Computed values

We ran r2SCAN with spin–orbit coupling + Boltzmann transport with a constant relaxation time on A15 Nb3Te (r2SCAN-optimized geometry) (remark: the same calculation in r2SCAN missed its lab check on Hall coefficients for a constant mean free path) and found that its low-field ordinary Hall constant at 295 K (positive if hole-like) is -3.53 ×10⁻¹⁰ m³/C. When the reaction C2H5* → H* + C2H4(g) (β-hydride elimination; the group's β H atom goes to the C atom that bore the alkyl) at two neighbouring atoms of a step's edge (C-C2H5 and C-H) on otherwise H-covered 4H-SiC(0001) with bilayer steps (2.62 nm² cell) is calculated with transition-state theory on HSE06-D3(BJ)//r2SCAN+rVV10 (remark: not checked against measurements; a lower path may exist), the lg(k/s⁻¹) at 1100 °C is 1.8, the lg(k/s⁻¹) at 1350 °C is 3.8 and the lg(k/s⁻¹) at 1600 °C is 5.3. When polar orthorhombic (Pca21) ZrO2 with Y on 6.25% of the cation sites and compensating vacancies on 1.56% of the O sites (coherent with the (001) plane of the polar phase at -3% biaxial strain, in its own most stable orientation, one SQS supercell (Zr30Y2O63)) is calculated with HSE06 on r2SCAN+rVV10 geometries (remark: not checked against measurements), the top of the occupied states relative to that of the polar orthorhombic Pca2_1 film, anion-aligned is -0.16 eV and the E_CBM − E_CBM(polar Pca21 film), aligned at the anions is -0.11 eV. When Ge-doped t-ZrO2 (P42/nmc) at 12.5% of cation sites, with dopants filling successive neighbouring cation planes perpendicular to the polar-phase b axis (variable-cell relaxation to zero stress, Zr28Ge4O64 supercell) is calculated with r²SCAN (remark: the same calculation in r2SCAN+rVV10 missed its lab check; the monoclinic phase is strongly distorted), the ΔE relative to the monoclinic phase is -1.2 meV per formula unit. When one NH3 molecule in bridged organosilica glass (SiCOH) with 25% CH2 and 75% O bridges (simulated as Si32C16O48H32) (energetically preferred site in one glass model, centered 2.35 Å from the nearest atom of the unperturbed network, closest approach H–O at 2.16 Å) is calculated with rev-vdW-DF2 on r2SCAN+rVV10 geometries (remark: not checked against measurements; the glass is a bond-switching model), the solution energy E_sol (gas-phase reference, negative = bound) is -0.48 eV. When WCl5 adsorbed on a full inhibitor layer of (dimethylamino)trimethylsilane (bound by SiMe3(NMe2) → SiC5H14N* + ½ H2; 2.0 per nm²) on bare W(110) (1.48 nm² cell) is calculated with rev-vdW-DF2//r2SCAN+rVV10 (remark: not checked against measurements; the inhibitors move aside, over an unknown barrier), the adsorption energy of the intact molecule, negative when bound is -4.65 eV. We ran PBEsol on r2SCAN geometries on a neutral Si vacancy in NiSi in Pnma (rich limits set by the pure elements or spontaneous vacancies, ignoring other compounds) (remark: not checked against measurements) and found that its E_f (Ni-rich) is 0.90 eV and its E_f (Si-rich) is 2.08 eV. We ran PBEsol + a Boltzmann size-effect model on B2 TiRe (monocrystalline, zero surface specularity, mean over crystallographic orientations) (remark: not checked against measurements; its bulk resistivity comes from a calculation that missed its lab check) and found that its thin-film resistivity at 295 K and 5 nm thickness is 11.1 μΩ cm, its thin-film resistivity at 295 K and 10 nm thickness is 8.35 μΩ cm, its thin-film resistivity at 295 K and 20 nm thickness is 6.82 μΩ cm and its thin-film resistivity at 295 K and 50 nm thickness is 5.88 μΩ cm.